Computed values

Formula	Space group	System	Method	Result
SrB2O4	Cccm, orthorhombic	on the lattice of CaB2O4	SCAN	mean electron mass 0.90 m_e
Sr2CoZnO2Se2	P3m1, trigonal	-	PBEsol+SOC	largest spin moment on one atom 2.308 μB; largest orbital moment on one atom, in size 0.160 μB